Computed values

Calculations on cleavage along a (100) plane doped with Sc at Ti sites in cubic titanium(III) nitride (space group Fm-3m, #225) (Sc coverage 2.79 nm⁻², i.e. 1 per 4 surface primitive cells, neutral supercell, 2.12 Å interplanar spacing at the cut, both fracture faces terminated by Ti and N) with r2SCAN+rVV10 on r2SCAN geometries (remark: not checked against measurements) yield an E<sub>seg</sub> per Sc atom (bulk → relaxed cleavage surface, negative values weaken cohesion) of -0.40 eV, a relative change in relaxed work of separation with respect to the pure crystal of -4.9 % and a relaxed work of separation W<sub>sep</sub> (both surfaces combined) of 3.40 J/m^2.